[r²SCAN] monoclinic Y4RuBi (C2/c, no. 15): average Bader volume per Y atom = 22.5 Å^3, average Bader volume per Ru atom = 34.4 Å^3, average Bader volume per Bi atom = 47.9 Å^3
[r2SCAN+rVV10] orthorhombic Rb2S5 (P212121, no. 19): E_form = -0.74 eV per atom
[r2SCAN+U] monoclinic La2CuIrO6 (P21/m, no. 11): calculated bandgap energy = 0.00 eV
[r2SCAN+U] monoclinic Rb2NiAuO4 (Cm, no. 8): effective hole mass along a direction tilted 2° from the normal to the a–b plane = 1.3 mₑ, hole mass 2° off the a-axis = 8.8 mₑ, mh* (∥ b) = 44 mₑ
[r2SCAN+U+rVV10] monoclinic CuPd2Cl6 (C2/c, no. 15): average Bader volume per Cu atom = 12.9 Å^3, average Bader volume per Pd atom = 17.6 Å^3, average Bader volume per Cl atom = 25.6 Å^3
[r²SCAN] monoclinic YAg3Zn (P21/m, no. 11): mean net atomic charge of Y from Bader analysis = 1.72 e, mean net atomic charge of Ag from Bader analysis = -0.51 e, mean net atomic charge of Zn from Bader analysis = -0.20 e
[r²SCAN] La2Pt4Ga3Ge (P-4m2): mean net atomic charge of La from Bader analysis = 1.68 e, mean net atomic charge of Pt from Bader analysis = -1.24 e, mean net atomic charge of Ga from Bader analysis = 0.47 e, mean net atomic charge of Ge from Bader analysis = 0.20 e
[r²SCAN] monoclinic ErScO2Te (P21/m, no. 11): average Bader volume per Er atom = 14.0 Å^3, average Bader volume per Sc atom = 9.9 Å^3, average Bader volume per O atom = 13.3 Å^3, average Bader volume per Te atom = 41.3 Å^3
[r²SCAN] orthorhombic KLiPaS3 (Cmcm, no. 63): mean atomic volume = 25.1 Å³ per atom
[r2SCAN+rVV10 shifted to the HSE06 gap] monoclinic C15H11ClO2 (P21, no. 4): RI (long-wavelength limit) = 1.78, ε_inf = 3.18, real refractive index (589 nm) = 1.83, zero-frequency electronic birefringence Δn(0) = 0.063, birefringence at a wavelength of 589 nm = 0.070, Abbe number (νd) = 25
[r²SCAN] orthorhombic SrInSn4 (Immm, no. 71): closest Sn–Sn contact distance = 2.96 Å, shortest In–Sn bond length = 3.26 Å, shortest Sr–In bond length = 3.59 Å
[r2SCAN+rVV10] triclinic RhPS4 (P-1, no. 2): m*h,a = 0.64 mₑ, hole mass 6° off the (010) normal = 4.2 mₑ, effective hole mass along a direction tilted 11° from the normal to the a–b plane = 14 mₑ